DFT results

Q: What does HSE06 give for the S–vacancy complex (SN–VN) in c-boron nitride (remark: S_N–v_N(-2) can rearrange into a lower defect; S_N–v_N(-2) has rearranged away from the named sites; S_N–v_N can rearrange into a lower defect)?
A: The net spin moment (charge -2) is 0 μB.

Q: What does r²SCAN give for the Heusler AlNbRu2 (111) surface (Al-terminated, with Ru beneath and, on the other side, Ru-terminated, with Nb beneath)?
A: The mean surface energy is 3.37 J/m² and the mean tensile surface stress averaged over directions is 2.4 N/m.